Simulation summary

Task: estimate the DFT-HSE06 result for the (100) facet of AuSn in Pnma (8.7 Å slab).
Answer: vacuum work function 4.38 eV

Task: estimate the HSEsol result for a (110) film of NbRuRhAl (~8 Å thick, outermost Al replaced by Ti).
Answer: vacuum work function 4.71 eV

Task: estimate the DFT-PBEsol result for the (110) surface of La4CuZn in P4/mmm (5.2 Å film).
Answer: vacuum work function 3.02 eV

Task: estimate the DFT-HSE06 result for the (100) facet of Nb2WMo4 in Fmm2 (7.9 Å slab).
Answer: vacuum work function 3.79 eV

Task: estimate the DFT-HSE06 result for the (100) facet of Sc2CoAl4Ge2 in I4/mmm (6.0 Å slab).
Answer: vacuum work function 4.35 eV

Q: What does AM05 give for the (100) facet of BaPt2Zn2 in I4/mmm (10.8 Å slab)?
A: The vacuum work function is 2.78 eV.

Q: What does optB88-vdW give for the (110) facet of IrIn2 in Fm-3m (4.5 Å slab)?
A: The vacuum work function is 4.48 eV.

Task: estimate the r2SCAN+rVV10 result for the (100) facet of MgLaPd2Al in P4/nmm (12.8 Å slab).
Answer: vacuum work function 3.56 eV